Simulation summary

Task: estimate the transition-state theory on r2SCAN+rVV10 (no better than guessing on published processes) result for the initial uptake of TiBr4 with no inhibitor on bare TiN(100) versus amorphous Si3N4 with 4.3 NH2 and 4.3 NH per nm² (precursor at 10 Pa) (remark: this method missed its lab check on sticking probabilities; first steps on ideal surfaces, not a film's selectivity; one patch of a glass that a learned potential made; the slab has a lower form; this approach missed its lab check on selectivity; uptake on TiN(100) may be too high).
Answer: log10 of the uptake rate on TiN(100) over that on Si₃N₄ at 250 °C 0.3, log10 of the uptake rate on TiN(100) over that on Si₃N₄ at 400 °C 1.1 and log10 of the uptake rate on TiN(100) over that on Si₃N₄ at 550 °C 1.6